{"formula": "InNi₉Y₂", "sg": "#65", "xc": "DFT-r2SCAN", "plasma frequency [eV]": 3.33, "root-mean-square Fermi velocity [×10⁵ m/s]": 2.93, "electrical resistivity times electron MFP [×10⁻¹⁶ Ω m²]": 14.4, "minimum plasma frequency [eV]": 3.17, "maximum Drude plasma frequency [eV]": 3.59, "product of resistivity and electron mean free path along the most favourable axis [×10⁻¹⁶ Ω m²]": 12.4}
{"formula": "InPd", "sg": "#12", "xc": "DFT-r2SCAN", "plasma frequency [eV]": 5.57, "root-mean-square Fermi velocity [×10⁵ m/s]": 8.06, "electrical resistivity times electron MFP [×10⁻¹⁶ Ω m²]": 13.3, "minimum plasma frequency [eV]": 4.30, "maximum Drude plasma frequency [eV]": 6.68, "product of resistivity and electron mean free path along the most favourable axis [×10⁻¹⁶ Ω m²]": 9.74}
{"formula": "MgHfIrZn", "sg": "F-43m", "xc": "DFT-r2SCAN", "plasma frequency [eV]": 4.85, "root-mean-square Fermi velocity [×10⁵ m/s]": 5.40, "electrical resistivity times electron MFP [×10⁻¹⁶ Ω m²]": 11.4}
{"formula": "Pd2Zn13", "sg": "C2/m", "xc": "DFT-r2SCAN", "plasma frequency [eV]": 5.79, "root-mean-square Fermi velocity [×10⁵ m/s]": 9.39, "electrical resistivity times electron MFP [×10⁻¹⁶ Ω m²]": 14.7, "minimum plasma frequency [eV]": 4.69, "maximum Drude plasma frequency [eV]": 6.62, "product of resistivity and electron mean free path along the most favourable axis [×10⁻¹⁶ Ω m²]": 11.7}